When the ligand transfer F* + TaCl5 → Cl* + TaFCl4, which hands Cl to a top Li atom (originally bonded to 5 F) on (100) LiF (in-plane supercell area: 1.18 nm2) is calculated with r²SCAN+rVV10 (remark: the saddle may be that of another motion), the r(Cl-Li) at the TS, bond formed is 2.37 Å, the r(Ta-F) at the TS, bond formed is 1.89 Å, the interatomic Ta-Cl distance in the activated complex (bond cleaved by the reaction) is 4.05 Å, the F–Li separation at the saddle point (shortest of 5 bonds broken in the reaction) is 3.55 Å, the length of the longest of 5 scissile F-Li bonds in the transition-state geometry is 6.23 Å and the lower bound on the barrier's imaginary frequency along the reaction coordinate at the transition state is 18 cm^-1.